First-principles data

At the PBEsol level, FeMn4Ni5(100) (C2/m, No. 12) (11.5 Å film) shows a work function of 4.1 eV.
According to PBEsol, Y2CuGa (P4/mmm) has an elastic constant C13 of 56.73 GPa, an elastic constant C33 of 117.7 GPa, an elastic constant C44 of 45.34 GPa, a Poisson's ratio (Hill average) of 0.281, a longitudinal speed of sound in a polycrystal of 4.524 km/s and a transverse speed of sound in a polycrystal of 2.498 km/s.
At the r2SCAN level, Fe substituting for Al (site 4 of 4) in In2Al4N3P3 (P3m1) (1 in 12) (remark: doubtful: the moment doesn't fit the electron count, so bands are partly filled on this k-mesh) shows a net spin moment of the cell of 4.875 μB and a largest spin moment on one atom of 3.426 μB.
According to SevenNet-l3i5 (machine-learned potential), Co2Cu2Ni3Ru (C2/m, No. 12) has an energy of formation of 0.1 eV/atom.
According to HSE06, S4SnW (Cm, No. 8) has a density of states within about 0.4 eV of the Fermi level of 0.201 states/eV per atom.
According to MACE-MPA-0 (machine-learned potential), a neutral Hf-on-Ba antisite in BaHfAs2 (R-3m) (28-atom cell, from the pure elements) has a defect formation energy of 1.8 eV.
According to MACE-MPA-0 (machine-learned potential), CdGeIn2Se4 (I-42m, No. 121) has a highest zone-centre vibration of the computed cell of 246.6 cm⁻¹.
According to HSE06, AuHfTa(100) (P4/nmm, No. 129) (6.9 Å film) has a density of states within about 0.2 eV of the Fermi level of 0.729 states/eV per atom.